First-principles data

Crystal & Symmetry & System & Functional & Remark & Result \\
\hline
AlIn3 & I4/mmm & - & DFT-PBEsol & doubtful & density of states within about 0.4 eV of the Fermi level 0.425 states/eV per atom \\
monoclinic InGaN$_2$ & Cm, #8 & - & DFT-PBE & - & lattice constant a 12.59 Å; lattice constant b 3.387 Å; lattice constant c 8.051 Å \\
rutile CrO2 & P42/mnm & Ga substituting for Cr, 1 in 8 & DFT-HSE06 & - & net spin moment of the cell 13 μB; largest spin moment on one atom 2.344 μB \\
tetragonal Rb$_2$AgInBr$_5$Cl & I4mm, #107 & - & DFT-PBEsol & - & volume 31.2 Å³/atom \\
tetragonal FeRu & P4/mmm, #123 & (110) surface plane, 7.3 Å slab & DFT-PBEsol & doubtful & work function 5.03 eV \\
PbCdTe2 & R-3m & (11-20) surface, 6.6 Å film & DFT-PBE & - & ionization potential 4.47 eV \\
CaSn3Se2S2 & P4/mmm & - & vdW-DF-C09 & - & formation energy -1.02 eV/atom \\
rhombohedral InCu$_3$O$_2$ & R$\bar{3}$m, #166 & zinc replacing copper (Zn$_{Cu}$), 1/12 substitution & DFT-r2SCAN & doubtful: it includes the strain energy of another functional's geometry & substitution energy 0.13 eV \\